crystal, symmetry, method, result
In₃GaN₄, P4̄3m, SCAN+rVV10, ΔE_mix vs. F4̄3m GaN and F4̄3m InN 32.44 meV/atom
MgCd3S2Se2, Fmm2, DFT (PBEsol), transverse elastic wave velocity in the polycrystal 1.861 km/s; ΘD (elastic) 211.2 K